Calculations on the reaction Rh(hfac)(CO)2* → Rh(CF3C(O)CC(CF3)O)(CO)2* + H* on Rh(111) precovered with 7.6 O per nm² (1.57 nm² cell, hfac: hexafluoroacetylacetonate) with RPBE//rev-vdW-DF2 (remark: the layer has a lower arrangement that the search missed; the barrier may be too high, as the path starts above the reactants' lowest state; the surface itself rearranges; the layer rearranges into a higher form than its reference, and a lower one may exist; the search may have missed a lower arrangement of the layer) yield an E<sub>TS</sub> − E(gas-phase reactant) of 3.74 eV and a coverage-induced shift of the transition-state energy from its clean-surface value, both relative to the gas phase of 2.86 eV.